compound; symmetry; theory; bulk modulus [GPa]
NiPtO2; R-3m, no. 166; r2SCAN+U; 201
MgSb2O6; P42/mnm; DFT (r2SCAN); 187